Simulation summary

formula & symmetry & system & theory & remark & result \\
\hline
polar orthorhombic Hf$_{0.5}$Zr$_{0.5}$O$_{2}$ with Sn substituting for 6.25% of the cations & - & (111) growth plane, -2% biaxial strain, disorder represented by a single quasi-random Hf$_{15}$Zr$_{15}$Sn$_{2}$O$_{64}$ supercell & r²SCAN+rVV10 & not checked against measurements & lattice parameter a 5.206 Å; unit-cell edge b 5.000 Å; c 5.029 Å \\
gas-phase ligand-exchange reaction IrCl3 + AlH(CH3)2 → IrHCl2 + Al(CH3)2Cl & - & - & PBE0-D3(BJ)//ωB97X-D3(BJ) & not checked against measurements; strong spin-orbit coupling is left out & ΔH of reaction at 298 K -193.9 kJ/mol \\
post-reactive complex for MoF$_{6}$ + GeH$_{4}$ → MoHF$_{5}$ + GeH$_{3}$F (ligand exchange, gas phase) & - & singlet state & ωB97X-D3(BJ) & - & Ge–F distance (bond formed in the reaction) 1.81 Å; Mayer bond index of the Ge-F bond that the reaction creates 0.67 \\
bare ruthenium (0001) substrate & - & band of the antisymmetric C-H stretch of CH3 bonded to Al (2 modes per cell) at the reacting site after the step AlMe2(OiPr) → AlMe(OiPr)* + Me*, 1.0 nm² surface cell & r²SCAN+rVV10 & such values missed their lab check in r2SCAN+rVV10; the product may have lower forms & harmonic band position averaged over modes with intensities as weights 3087 cm⁻¹; anharmonic vibrational frequency in the Morse approximation 2958 cm⁻¹; vibrational wavenumber in the harmonic approximation with hydrogen exchanged for deuterium 2283 cm⁻¹ \\
reaction Si$_{2}$Cl$_{6}$* → 2 SiCl$_{3}$* on Si-terminated tetragonal MoSi$_{2}$(112) precovered with 19.4 Mo per nm² & - & supercell area of 1.24 nm² & r²SCAN+rVV10//rev-vdW-DF2 & the same calculation in rev-vdW-DF2 missed its lab check on clean surfaces' barriers; only an estimate, as no saddle converged; a reactant or product has no intact minimum & apparent activation energy relative to the gas-phase reactant -1.51 eV \\
bare Al(111) slab & - & C atom (in C12H10Co2O6; bonded to C, O and Co, and to Al of the surface; one of 2 alike) of reacted dicobalt hexacarbonyl tert-butylacetylene (rearranged), adsorption density 0.91 nm⁻² & RPBE ΔSCF on r²SCAN+rVV10 geometries & not checked against measurements; other products may be lower & core-level C 1s binding-energy shift (relative to C bonded to O and Co in gaseous CCTBA, a mean over 6 such atoms, after adding the adsorbate-free surface's work function) -4.00 eV \\
reaction [Ge(OH)$_{6}$]²⁻ + C$_{9}$H$_{7}$NO ⇌ [Ge(C$_{9}$H$_{6}$NO)(OH)$_{5}$]²⁻ + H$_{2}$O in aqueous solution & - & ligand, in any protonation state: 8-hydroxyquinolinate & PBE0-D3(BJ)/SMD//B3LYP-D4 with 12 explicit outer waters & not checked against measurements, and ωB97M-V/SMD's mean absolute error on binding constants is 2.5 log units & log K value for the reaction at 25 °C 3.1 \\
TiBr$_{3}$–Br bond-breaking step TiBr$_{4}$* → TiBr$_{3}$* + Br* on Al-terminated Al$_{3}$Ti(110) with 3.6 CH$_{3}$CH(CH$_{2}$)CH$_{3}$ nm⁻² preadsorbed & - & supercell area of 1.4 nm² & rev-vdW-DF2 & this method missed its lab check on clean surfaces' barriers; the program warned about an electronic state; an adsorbed state may be short-lived; the layer rearranges into a higher form than its reference, and a lower one may exist & reaction barrier measured from the adsorbed reactant 1.04 eV \\
α-quartz silica & - & fluorine–hydrogen complex (F$_{\mathrm{O}}$–H$_{\mathrm{i}}$), spin magnetic moments of 1 and 0 μB in charge states -1 and -2, respectively & HISS & it has rearranged away from the named sites; one charge is never the lowest (negative U); the pair isn't bound at some charges; this method missed its lab check & (-/2-) CTL above the VBM 7.09 eV; (-/2-) CTL below the CBM 1.88 eV \\
amorphous oxide with a metal composition of In:Ga:Zn = 2:3:1 & - & O atom (bonded to 1 In and 2 Ga; 3.79 Å from the defect) at an O vacancy holding one H (charge -1; as H on metal; the missing O was bonded to 1 In and 2 Ga; nearest metals In at 1.8 Å, Ga at 1.8 Å, Ga at 2.4 Å, Zn at 2.8 Å and In at 2.9 Å) & HSE06 on r²SCAN geometries & such values missed their lab check; a learned potential made the glass; metals trap two of the electrons, and in HSE06 such forms are almost never as stable as charge +1 & ¹⁷O NMR quadrupolar coupling parameter C_Q 6.08 MHz \\
zinc blende ZnO with Li on 25% of the cation sites and In on 25% of the cation sites & - & stress-free, one quasi-random Zn24Li12In12O48 cell & LDA & not checked against measurements & lattice parameter a 4.555 Å \\
gaseous Hf(CF3)Cl3 & - & name: trichloro(trifluoromethyl)hafnium & binary-encounter-Bethe (BEB) theory on G0W0 levels//ωB97X-D3(BJ) & not checked against measurements & total ionisation cross section σ$_{ion}$ for 100 eV electrons 18.0 Å²; total ionisation cross section σ$_{ion}$ for 200 eV electrons 14.9 Å²; total ionisation cross section σ$_{ion}$ for 500 eV electrons 9.05 Å²; total ionisation cross section σ$_{ion}$ for 1000 eV electrons 5.58 Å² \\
aqueous acid–base equilibrium [TiO(C$_{2}$H$_{3}$O$_{2}$)$_{2}$(H$_{2}$O)$_{2}$] ⇌ H⁺ + [Ti(C$_{2}$H$_{3}$O$_{2}$)$_{2}$(OH)$_{3}$]⁻ & - & ligand, in any protonation state: acetate & PBE0-D3(BJ)/SMD//B3LYP-D4 with no outer waters and a literature proton hydration energy & the same calculation in ωB97M-V/SMD missed its lab check; the method's mean absolute error on like measurements is 4.1 log units & negative base-10 logarithm of the acid dissociation constant at 25 °C 4.3 \\
crystalline GaAlAs$_{2}$ (P-4m2) with 3.4×10²⁰ cm⁻³ of Mg impurities at 3.12% Al-site occupancy & - & ordered alloy, neutral dopants in a periodic supercell, undoped r2SCAN lattice parameters, without SOC & r2SCAN & the same calculation in HSE06 missed its lab check & absorption-edge blueshift of the pristine host in the rigid-band approximation (RBA) at equivalent hole doping 0.169 eV; optical m* (undoped host, RBA, same hole density p) 0.467 m0; unscreened Drude plasma frequency of the pure host with equivalent rigid-band hole doping 1.00 eV \\
missing O atom near the interface of noncrystalline Al$_{2}$O$_{3}$ with the β-Ga$_{2}$O$_{3}$($\bar{2}$01) surface & - & 5.0 Å deep in the a-Al$_{2}$O$_{3}$ layer measured from interface 1, bonded to 3 Al & TASK & one site in one model; shallow levels aren't counted; a lower structure may be missing & stable charge across the gap of β-Ga2O3 2 e \\
reaction MoCp(CO)2(NO)(g) + 3/2 HCHO(g) → Mo(s) + 3/2 C2H2(g) + HCN(g) + 9/2 CO(g) + 2 H2(g) & - & - & CCSD(T) with measured sublimation enthalpies & - & ΔH_298K for the reaction 3.61 eV \\
initial complex formed between PtF$_{6}$ and HI in the gas phase before protolytic cleavage to PtF$_{5}$I and HF & - & spin triplet & PBE0-D3(BJ)//ωB97X-D3(BJ) & not checked against measurements; strong spin-orbit coupling is left out & enthalpy minus the summed enthalpies of the isolated reactants, all at 298 K -102.1 kJ/mol \\
polar orthorhombic (Pca2_1) Hf$_{0.5}$Zr$_{0.5}$O$_{2}$, La on 3.12% of cation sites, Gd on 3.12% of cation sites, compensating O vacancies on 1.56% of O sites & - & stress-free, one SQS (Hf$_{15}$Zr$_{15}$LaGdO$_{63}$), homogeneous switching, polar layers become spacers and spacers become polar & r2SCAN & the same calculation in r2SCAN+rVV10 missed its lab check; real films switch at far lower fields & intrinsic coercive field for forward switching, from the steepest slope of the energy path 10.0 MV/cm; intrinsic coercive field from the maximum slope of the switching path, backward 10.4 MV/cm \\
single Cl atom adsorbed on clean InAs(110) & - & - & transition-state theory on r²SCAN+rVV10 & this method missed its lab check on barriers & jump rate per path along the easiest diffusion direction at 25 °C 3.9e+06 s⁻¹; jump rate per path along the easiest diffusion direction at 100 °C 5.2e+07 s⁻¹; jump rate per path along the easiest diffusion direction at 250 °C 9.8e+08 s⁻¹; jump rate per path along the easiest diffusion direction at 400 °C 5e+09 s⁻¹ \\
cubic yttrium oxide & Ia$\bar{3}$ & aluminum–germanium complex (Al$_{\mathrm{Y}}$–Ge$_{\mathrm{Y}}$), +1 charge state, at the Y site coordinated by 6 O (2.28 Å) and the one coordinated by 6 O (2.25–2.33 Å) & r2SCAN & such values missed their lab check & O 1s initial-state CLS (binding-energy scale, perfect-crystal reference) of one atom at a distance of 1.4 Å from the defect centre -0.30 eV; O 1s initial-state CLS (binding-energy scale, perfect-crystal reference) of one atom at a distance of 1.6 Å from the defect centre 0.81 eV; O 1s initial-state CLS (binding-energy scale, perfect-crystal reference) of one atom at a distance of 2.5 Å from the defect centre 0.17 eV; O 1s initial-state CLS (binding-energy scale, perfect-crystal reference) of one atom at a distance of 2.7 Å from the defect centre 1.20 eV; oxygen 1s initial-state core-level shift (CLS) in binding energy with respect to the pristine crystal, for the one atom with the lower value among 2 inequivalent types 2.8 Å from the center of the defect 0.08 eV; initial-state ΔE$_{B}$(O 1s) w.r.t. perfect crystal (one atom at r = 2.8 Å from defect center, higher-valued of 2 site types at this r) 1.24 eV \\
an extra Cu atom in amorphous Ta2N & - & relaxed from the largest voids, mean over sites & RPBE on r²SCAN geometries & not checked against measurements; a learned potential made the glass; an estimate, as the glass settled further at some sites & solution energy referenced to bulk Cu 0.29 eV \\
W(110)/a-HfO$_{2}$/W(110) stack with 6.2 extra O atoms per nm² & - & H on O's site (1.3 Å outside the electrode's outer plane; nearest its centre are H at 0.0 Å, W at 1.9 Å and W at 2.0 Å) in a stack & PBEsol on r²SCAN geometries & atoms' shifts narrowly missed their lab check; one small model of the interface; the stack has a lower, rebuilt form & defect-induced initial-state O 1s core-level shift for one atom 3.3 Å from the defect center 0.05 eV; defect-induced initial-state W 4f core-level shift for one atom 3.3 Å from the defect center 0.04 eV; defect-induced initial-state Hf 4f core-level shift for one atom 3.6 Å from the defect center 0.06 eV; defect-induced initial-state W 4f core-level shift for one atom 3.7 Å from the defect center -0.02 eV \\
Al-terminated θ-CuAl2(110) / 7 atomic planes of N-terminated rock-salt TaN(111) / Al-terminated θ-CuAl2(110) junction & - & stacking sequence from the bottom, 3:7:3 surface-cell match, coherency strain at most 2.1%, relative azimuthal rotation of close-packed rows between neighbours 17° then 17° & PBEsol + Landauer transport & the same calculation in r2SCAN missed its lab check on sharp joins of pure metals; an idealized interface; a form of nearly equal energy has another resistance; a layer is distorted or partly rebuilt; this functional has a lower form; may not be converged & AR 12.4 fΩ m²; G/A (Landauer) 0.07436 ×10¹⁵ S/m² \\
cubic rocksalt (B1) ZnO with lithium and yttrium substituting 16.7% and 16.7% of the cations, respectively & - & fully relaxed, single Zn$_{32}$Li$_{8}$Y$_{8}$O$_{48}$ SQS & r²SCAN+rVV10 & - & cell volume per cation 20.64 Å³ \\